| crystal | method | work of separation [J/m²] | shortest distance across [Å] | contact potential [eV] |
|---|---|---|---|---|
| Im-3m Na(111) on Pnma Cr3C(010) | r²SCAN+rVV10 | 1.55 | 2.88 | -2.07 |